{"formula": "amorphous SiO₂ film surface with an areal OH density of 4.1/nm²", "case": "reaction MoF6 → MoF5* + F* at a full inhibitor layer of acetic acid (bound by AcOH + OH* → C2H3O2* + H2O; 3.4 per nm²), 1.45 nm² surface unit cell", "xc": "r²SCAN+rVV10", "remark": "an unconfirmed saddle; one patch of a glass that a learned potential made; the slab has a lower form", "atoms-in-molecules (AIM) charge of the reacting Si atom at the transition state [e]": 3.32, "atoms-in-molecules (AIM) charge of the reacting O atom at the transition state [e]": -1.36, "atoms-in-molecules (AIM) charge of the reacting Mo atom at the transition state [e]": 3.17, "atoms-in-molecules (AIM) charge of the reacting F atom at the transition state [e]": -0.83}